Ga2La4Sn5 (P2/m) / a learned potential, harmonic, on a structure that the potential relaxed and DFT didn't / lowest Γ-point optical phonon frequency from a machine-learned potential (negative if imaginary): 28 cm-1 / maximum phonon frequency at Γ from a machine-learned interatomic potential (no NAC): 231 cm-1 / lowest phonon frequency at cell-doubling wavevectors from a machine-learning potential (negative if imaginary): 11 cm-1 / largest imaginary phonon frequency from a machine-learning potential (given as negative, 0 if none): 0 cm-1 / highest phonon wavenumber calculated with a machine-learning force field: 232 cm-1 / average phonon frequency from a machine-learning interatomic potential: 112 cm-1
(CH7N4)2(C3H2N8) (P21) / a learned potential, harmonic, on a structure that the potential relaxed and DFT didn't / lowest Γ-point optical phonon frequency from a machine-learned potential (negative if imaginary): 23 cm-1 / maximum phonon frequency at Γ from a machine-learned interatomic potential (no NAC): 3609 cm-1 / lowest phonon frequency at cell-doubling wavevectors from a machine-learning potential (negative if imaginary): 13 cm-1 / largest imaginary phonon frequency from a machine-learning potential (given as negative, 0 if none): 0 cm-1 / highest phonon wavenumber calculated with a machine-learning force field: 3612 cm-1 / average phonon frequency from a machine-learning interatomic potential: 1182 cm-1
DySnO3Cl (C2/m) / a learned potential, harmonic, on a structure that the potential relaxed and DFT didn't / lowest Γ-point optical phonon frequency from a machine-learned potential (negative if imaginary): 78 cm-1 / maximum phonon frequency at Γ from a machine-learned interatomic potential (no NAC): 738 cm-1 / lowest phonon frequency at cell-doubling wavevectors from a machine-learning potential (negative if imaginary): 29 cm-1 / largest imaginary phonon frequency from a machine-learning potential (given as negative, 0 if none): 0 cm-1 / highest phonon wavenumber calculated with a machine-learning force field: 747 cm-1 / average phonon frequency from a machine-learning interatomic potential: 313 cm-1
Nb4Si5V2 (Ibam) / a learned potential, harmonic, on a structure that the potential relaxed and DFT didn't / lowest Γ-point optical phonon frequency from a machine-learned potential (negative if imaginary): 127 cm-1 / maximum phonon frequency at Γ from a machine-learned interatomic potential (no NAC): 467 cm-1 / lowest phonon frequency at cell-doubling wavevectors from a machine-learning potential (negative if imaginary): 76 cm-1 / largest imaginary phonon frequency from a machine-learning potential (given as negative, 0 if none): 0 cm-1 / highest phonon wavenumber calculated with a machine-learning force field: 467 cm-1 / average phonon frequency from a machine-learning interatomic potential: 264 cm-1
NSi3Ta5 (P6_3/mcm) / a learned potential, harmonic, on a structure that the potential relaxed and DFT didn't / lowest Γ-point optical phonon frequency from a machine-learned potential (negative if imaginary): 84 cm-1 / maximum phonon frequency at Γ from a machine-learned interatomic potential (no NAC): 648 cm-1 / lowest phonon frequency at cell-doubling wavevectors from a machine-learning potential (negative if imaginary): 62 cm-1 / largest imaginary phonon frequency from a machine-learning potential (given as negative, 0 if none): 0 cm-1 / highest phonon wavenumber calculated with a machine-learning force field: 648 cm-1 / average phonon frequency from a machine-learning interatomic potential: 253 cm-1
LaMgO6RuSr (P2_1) / a learned potential, harmonic, on a structure that the potential relaxed and DFT didn't / lowest Γ-point optical phonon frequency from a machine-learned potential (negative if imaginary): 78 cm-1 / maximum phonon frequency at Γ from a machine-learned interatomic potential (no NAC): 760 cm-1 / lowest phonon frequency at cell-doubling wavevectors from a machine-learning potential (negative if imaginary): 59 cm-1 / largest imaginary phonon frequency from a machine-learning potential (given as negative, 0 if none): 0 cm-1 / highest phonon wavenumber calculated with a machine-learning force field: 762 cm-1 / average phonon frequency from a machine-learning interatomic potential: 339 cm-1
Sc3S4 (I4/mmm) / a learned potential, harmonic, on a structure that the potential relaxed and DFT didn't / lowest Γ-point optical phonon frequency from a machine-learned potential (negative if imaginary): 141 cm-1 / maximum phonon frequency at Γ from a machine-learned interatomic potential (no NAC): 339 cm-1 / lowest phonon frequency at cell-doubling wavevectors from a machine-learning potential (negative if imaginary): 101 cm-1 / largest imaginary phonon frequency from a machine-learning potential (given as negative, 0 if none): 0 cm-1 / highest phonon wavenumber calculated with a machine-learning force field: 356 cm-1 / average phonon frequency from a machine-learning interatomic potential: 236 cm-1
Mn3O6W (R-3) / a learned potential, harmonic, on a structure that the potential relaxed and DFT didn't / lowest Γ-point optical phonon frequency from a machine-learned potential (negative if imaginary): 68 cm-1 / maximum phonon frequency at Γ from a machine-learned interatomic potential (no NAC): 813 cm-1 / lowest phonon frequency at cell-doubling wavevectors from a machine-learning potential (negative if imaginary): 40 cm-1 / largest imaginary phonon frequency from a machine-learning potential (given as negative, 0 if none): 0 cm-1 / highest phonon wavenumber calculated with a machine-learning force field: 814 cm-1 / average phonon frequency from a machine-learning interatomic potential: 325 cm-1
Ge4SSe3 (Pmn2_1) / a learned potential, harmonic, on a structure that the potential relaxed and DFT didn't / lowest Γ-point optical phonon frequency from a machine-learned potential (negative if imaginary): -67 cm-1 / maximum phonon frequency at Γ from a machine-learned interatomic potential (no NAC): 218 cm-1 / lowest phonon frequency at cell-doubling wavevectors from a machine-learning potential (negative if imaginary): -45 cm-1 / largest imaginary phonon frequency from a machine-learning potential (given as negative, 0 if none): -67 cm-1 / highest phonon wavenumber calculated with a machine-learning force field: 265 cm-1
BaSrZr2O6 (I4mm) / a learned potential, harmonic, on a structure that the potential relaxed and DFT didn't / lowest Γ-point optical phonon frequency from a machine-learned potential (negative if imaginary): -139 cm-1 / maximum phonon frequency at Γ from a machine-learned interatomic potential (no NAC): 848 cm-1 / lowest phonon frequency at cell-doubling wavevectors from a machine-learning potential (negative if imaginary): -123 cm-1 / largest imaginary phonon frequency from a machine-learning potential (given as negative, 0 if none): -139 cm-1 / highest phonon wavenumber calculated with a machine-learning force field: 848 cm-1
AlLa3O6 (Cmc2_1) / a learned potential, harmonic, on a structure that the potential relaxed and DFT didn't / lowest Γ-point optical phonon frequency from a machine-learned potential (negative if imaginary): 71 cm-1 / maximum phonon frequency at Γ from a machine-learned interatomic potential (no NAC): 724 cm-1 / lowest phonon frequency at cell-doubling wavevectors from a machine-learning potential (negative if imaginary): 51 cm-1 / largest imaginary phonon frequency from a machine-learning potential (given as negative, 0 if none): 0 cm-1 / highest phonon wavenumber calculated with a machine-learning force field: 760 cm-1 / average phonon frequency from a machine-learning interatomic potential: 329 cm-1
Ag2AsSe3 (Imm2) / a learned potential, harmonic, on a structure that the potential relaxed and DFT didn't / lowest Γ-point optical phonon frequency from a machine-learned potential (negative if imaginary): 32 cm-1 / maximum phonon frequency at Γ from a machine-learned interatomic potential (no NAC): 278 cm-1 / lowest phonon frequency at cell-doubling wavevectors from a machine-learning potential (negative if imaginary): -41 cm-1 / largest imaginary phonon frequency from a machine-learning potential (given as negative, 0 if none): -41 cm-1 / highest phonon wavenumber calculated with a machine-learning force field: 290 cm-1
Fe-langasite Fe3O14Si2Sr3Ta / a learned potential, harmonic, on a structure that the potential relaxed and DFT didn't / lowest Γ-point optical phonon frequency from a machine-learned potential (negative if imaginary): 50 cm-1 / maximum phonon frequency at Γ from a machine-learned interatomic potential (no NAC): 994 cm-1 / lowest phonon frequency at cell-doubling wavevectors from a machine-learning potential (negative if imaginary): 47 cm-1 / largest imaginary phonon frequency from a machine-learning potential (given as negative, 0 if none): 0 cm-1 / highest phonon wavenumber calculated with a machine-learning force field: 1028 cm-1 / average phonon frequency from a machine-learning interatomic potential: 390 cm-1
Ti2GeN (P63/mmc), element: Ge / a learned potential, harmonic, on a structure that the potential relaxed and DFT didn't / lowest Γ-point optical phonon frequency from a machine-learned potential (negative if imaginary): 104 cm-1 / maximum phonon frequency at Γ from a machine-learned interatomic potential (no NAC): 603 cm-1 / lowest phonon frequency at cell-doubling wavevectors from a machine-learning potential (negative if imaginary): 62 cm-1 / largest imaginary phonon frequency from a machine-learning potential (given as negative, 0 if none): 0 cm-1 / highest phonon wavenumber calculated with a machine-learning force field: 603 cm-1 / average phonon frequency from a machine-learning interatomic potential: 316 cm-1